Calculated properties

| Compound | Symmetry | Theory | Transverse speed of sound in a polycrystal [km/s] | Elastic Debye temperature [K] |
|---|---|---|---|---|
| orthorhombic Ta2NbMo9 | No. 71 | r²SCAN | 3.116 | 410.8 |
| monoclinic Ga4B2N4AsP | No. 8 | HSE | 4.596 | 665.4 |